DFT results

Task: estimate the r2SCAN+rVV10 result for AgTeSe (I4mm).
Answer: enthalpy of formation -0.04 eV atom⁻¹

Task: estimate the r2SCAN+rVV10 result for LaTlSiSe4 (P2_1/m).
Answer: Si 3p orbital occupancy per atom 2.3, Se 4p orbital occupancy per atom 4.5 and occupied Se 4p band center relative to the valence band maximum -1.93 eV

Task: estimate the r2SCAN result for La2B3C2 (P2/m).
Answer: local magnetic moment on La 0.09 μB

Q: What does r2SCAN give for Ir3Zr2Mg (P4/mmm)?
A: The lightness in the CIE L*a*b* color space is 77, the CIELAB a* is 4, the colour coordinate b* is 4 and the chroma (C*ab) is 6.

Q: What does r2SCAN give for Al5Fe6Mo (Immm)?
A: The closest Fe–Al contact distance is 2.51 Å and the closest Mo–Fe contact distance is 2.56 Å.

Task: estimate the r2SCAN result for NaAlNbP3O12 (R3c).
Answer: enthalpy of formation -2.69 eV atom⁻¹

Task: estimate the r2SCAN result for Zn2Cu2Ni3 (C2/m).
Answer: enthalpy of formation -0.07 eV atom⁻¹

Q: What does r2SCAN give for NaB15 (I2_12_12_1)?
A: The EFG Vzz (Na) is 1.10 ×10²¹ V/m², the Na quadrupolar asymmetry parameter ηQ is 0.52, the Na quadrupolar coupling constant CQ (absolute value) is 2.78 MHz and the highest ν_NQR(Na) is 1.45 MHz.

Q: What does r2SCAN give for HfTaSb (I4/mmm)?
A: The bulk modulus B0 is 142 GPa.

Q: What does r2SCAN give for SrAlF5 (C2/c)?
A: The average QTAIM charge of Sr is 1.75 e, the average QTAIM charge of Al is 2.64 e and the average QTAIM charge of F is -0.88 e.

Task: estimate the r2SCAN+rVV10 shifted to the HSE06 gap result for C10H8Br4N2Pt (Pc).
Answer: RI at 589 nm (almost normal to the bc plane) 2.13, principal index of refraction at λ = 589 nm with vibration direction 8° from c 2.18 and refractive index along the b axis at 589 nm 2.21

Q: What does r2SCAN give for In21Pd10La4 (C2/m)?
A: The stiffness coefficient c44 is 49.0 GPa, the stiffness coefficient c55 is 37.7 GPa, the stiffness coefficient c66 is 41.9 GPa, the stiffness coefficient c15 is 6.8 GPa, the stiffness coefficient c25 is -6.6 GPa and the stiffness coefficient c35 is -1.5 GPa.

Task: estimate the r2SCAN+rVV10 result for Sr8AsN4 (C2/m).
Answer: total magnetic moment per atom 0.05 Bohr magnetons per atom

Task: estimate the r2SCAN+rVV10 result for MnAu2(CN)8·8H2O (P-1).
Answer: E_VBM − E_VBM(opposite spin) 2.68 eV and conduction band edge splitting ΔEc between spin channels 0.00 eV

Q: What does r2SCAN+rVV10 shifted to the HSE06 gap give for C20H18OS (P2_1)?
A: The direct-transition absorption onset at α = 1 × 10⁴ cm⁻¹ is 3.56 eV, the theoretical absorption onset energy minus bandgap is 0.05 eV, the direct-transition absorption onset at α = 10 × 10⁴ cm⁻¹ is 3.61 eV, the coefficient of direct absorption for 589 nm light is 0.00 per μm and the ideal solar cell efficiency for a 0.5 μm thick absorber with direct absorption only is 1.0 %.

Task: estimate the r2SCAN result for VPrO4 (I4_1/amd).
Answer: average QTAIM charge of Pr 2.31 e, average QTAIM charge of V 2.26 e and average QTAIM charge of O -1.14 e